crystal & symmetry & system & theory & remark & result \\
\hline
Lu3O4Br & P4/mmm & on the lattice of La3O4Br & r2SCAN meta-GGA & - & average distance from each atom to its closest neighbor 2.443 Å; mean first-shell distance at the Lu site 2.326 Å \\
MgZnSe$_{2}$ & No. 160 & ε$_{biax}$ = -3.6% in the (0001) plane, all other strains zero & r2SCAN meta-GGA & - & average distance from each atom to its closest neighbor 2.430 Å; shortest center-to-vertex distance in the Mg coordination polyhedron 2.474 Å; longest Mg–X distance (X = first-shell neighbor) 2.524 Å \\
nitrosyl fluoride (NOF) & No. 19 & under 3 GPa & rVV10 & doubtful: the cells may differ in a second way, such as a distortion that only some of them made, so their differences needn't come from the stated change & average distance from each atom to its closest neighbor 1.399 Å; shortest center-to-vertex distance in the F coordination polyhedron 1.984 Å; longest F–X distance (X = first-shell neighbor) 1.984 Å \\
Ti$_{2}$RuSi$_{2}$ & No. 71 & ε$_{biax}$ = +1.6% in the (001) plane, all other strains zero & r2SCAN meta-GGA & - & average distance from each atom to its closest neighbor 2.484 Å; shortest center-to-vertex distance in the Ru coordination polyhedron 2.378 Å; longest Ru–X distance (X = first-shell neighbor) 2.378 Å \\
potassium cesium antimonide (CsK$_{2}$Sb) & No. 225 & ε$_{biax}$ = -3% in the (001) plane, all other strains zero & r2SCAN meta-GGA & - & average distance from each atom to its closest neighbor 3.670 Å; shortest center-to-vertex distance in the K coordination polyhedron 3.670 Å; longest K–X distance (X = first-shell neighbor) 3.670 Å \\
cubic perovskite potassium trifluorozincate & - & ε$_{biax}$ = +3% in the (001) plane, all other strains zero & r2SCAN meta-GGA & - & average distance from each atom to its closest neighbor 2.226 Å; shortest center-to-vertex distance in the Zn coordination polyhedron 2.025 Å; longest Zn–X distance (X = first-shell neighbor) 2.086 Å \\
Na$_{2}$SrPbCl$_{6}$ & No. 146 & +2.25% shear deformation between [11$\bar{2}$0] and [1$\bar{1}$00] & r2SCAN meta-GGA & - & average distance from each atom to its closest neighbor 2.784 Å; shortest center-to-vertex distance in the Sr coordination polyhedron 2.885 Å; longest Sr–X distance (X = first-shell neighbor) 2.933 Å \\
GaAl3N4 & Amm2 & +2% uniaxial strain along [100], other dimensions held & r2SCAN meta-GGA & - & average distance from each atom to its closest neighbor 1.903 Å; shortest center-to-vertex distance in the Ga coordination polyhedron 1.954 Å; longest Ga–X distance (X = first-shell neighbor) 1.956 Å \\
CaVB$_{4}$ & No. 191 & in the CaNbB$_{4}$ lattice & r2SCAN meta-GGA & - & average distance from each atom to its closest neighbor 2.064 Å; average V-site bond length (12 nearest neighbors) 2.372 Å \\
Sr$_{2}$InTaO$_{6}$ & No. 12 & in the Sr$_{2}$GaTaO$_{6}$ lattice & DFT (PBEsol) & - & average distance from each atom to its closest neighbor 2.041 Å; average In-site bond length (6 nearest neighbors) 2.077 Å \\
high-pressure δ-vanadium(V) oxide & - & +3% shear deformation between [001] and [010] & r2SCAN meta-GGA & - & average distance from each atom to its closest neighbor 1.688 Å; shortest center-to-vertex distance in the O coordination polyhedron 1.615 Å; longest O–X distance (X = first-shell neighbor) 1.791 Å \\
Pt3Cu & P4/mmm & on the lattice of Au3Cu & r2SCAN meta-GGA & - & average distance from each atom to its closest neighbor 2.762 Å; average Pt-site bond length (12 nearest neighbors) 2.849 Å \\
In$_{4}$Al$_{3}$NP$_{6}$ & No. 160 & in the Ga$_{4}$Al$_{3}$NP$_{6}$ lattice & r2SCAN meta-GGA & - & average distance from each atom to its closest neighbor 2.272 Å; mean first-shell distance at the In site 2.365 Å \\
MgZn$_{2}$Cl$_{6}$ & No. 12 & in the MgCd$_{2}$Cl$_{6}$ lattice & r2SCAN+D3(BJ) & - & average distance from each atom to its closest neighbor 2.512 Å; average Zn-site bond length (6 nearest neighbors) 2.518 Å \\
In$_{2}$Ga$_{3}$AlP$_{6}$ & No. 115 & in the In$_{2}$Ga$_{3}$AlAs$_{6}$ lattice & r2SCAN meta-GGA & - & average distance from each atom to its closest neighbor 2.495 Å; average P-site bond length (4 nearest neighbors) 2.520 Å \\
In$_{3}$Ga$_{2}$P$_{4}$Sb & No. 8 & +1.5% shear deformation between [100] and [010] & HSE06 hybrid DFT & - & average distance from each atom to its closest neighbor 2.451 Å; shortest center-to-vertex distance in the Sb coordination polyhedron 2.611 Å; longest Sb–X distance (X = first-shell neighbor) 2.800 Å \\